Calculated properties

Scandium on the magnesium site in cubic MgZn3Se4 (P-43m, no. 215) (an ordered alloy) was studied in DFT-HSE06, where its Sc–Se nearest-neighbour bond length for charge +1 equals 2.57 Å and its displacement of Sc from the lattice site in charge state +1 equals 0.01 Å.